Calculated properties

## Pd2AuSn4 (space group C2/m), (110) surface, 7.5 Å film
vdW-DF-cx results
remark: doubtful
D(E) averaged from about 0.2 eV below to about 0.2 eV above EF: 0.502 states/eV per atom

## Au2Al, (110) film, about 8 Å thick, with In for the outermost Al
LDA results
D(E) averaged from about 0.2 eV below to about 0.2 eV above EF: 0.304 states/eV per atom

## ZnAuHf₄C₂ (space group P6̄m2)
GGA-PBEsol results
D(E) averaged from about 0.2 eV below to about 0.2 eV above EF: 0.605 states/eV per atom
G_Hill: 76.45 GPa
Young's modulus (Voigt–Reuss–Hill average): 195.8 GPa
single-crystal elastic constant C11: 278.6 GPa
single-crystal elastic constant C12: 96.95 GPa
single-crystal elastic constant C13: 84.98 GPa

## Sn₂HfSc₃C₂(112̄0) surface (space group P3m1), 6.7 Å film
HSE results
D(E) averaged from about 0.2 eV below to about 0.2 eV above EF: 0.354 states/eV per atom

## CuPdHf(110) surface (space group P4/mmm), 4.7 Å film
OFR2 results
D(E) averaged from about 0.2 eV below to about 0.2 eV above EF: 0.689 states/eV per atom

## Sc4PtNi2Au (space group R-3m), (11-20) surface, 9.1 Å film
GGA-PBEsol results
D(E) averaged from about 0.2 eV below to about 0.2 eV above EF: 0.727 states/eV per atom

## CuPd₂V(110) surface (space group P4/mmm), 9.6 Å film
GGA-PBEsol results
D(E) averaged from about 0.2 eV below to about 0.2 eV above EF: 0.835 states/eV per atom

## NiDySb₂(100) surface (space group P4/nmm), 4.3 Å film
PBEsol+SOC results
D(E) averaged from about 0.2 eV below to about 0.2 eV above EF: 2.200 states/eV per atom
maximum local spin moment: 4.403 μ_B
maximum absolute site-resolved orbital moment m_orb: 2.855 μ_B